First-principles data

monoclinic RbTlHgCl4 (space group P21/m) by r2SCAN+rVV10 shifted to the HSE06 gap → refractive index n (λ → ∞) 1.85, high-frequency dielectric constant 3.41, index of refraction n for 589 nm light 1.90, optical birefringence (λ → ∞) 0.105, birefringence at a wavelength of 589 nm 0.115, Abbe number 25
monoclinic Na3CdIn2O6 (space group C2/m) by r²SCAN → formation energy from the elements -1.62 eV/atom
rhombohedral Ba2CaPt7Al2 (space group R-3m) by r²SCAN → formation energy from the elements -1.00 eV/atom
monoclinic Mo2(PO4)(P2O7) (space group C2) by r2SCAN+U shifted to the HSE06 gap → refractive index n (λ → ∞) 1.86, high-frequency dielectric constant 3.48, index of refraction n for 589 nm light 1.94, optical birefringence (λ → ∞) 0.131, birefringence at a wavelength of 589 nm 0.633, direct absorption onset at α = 1 μm⁻¹ 1.38 eV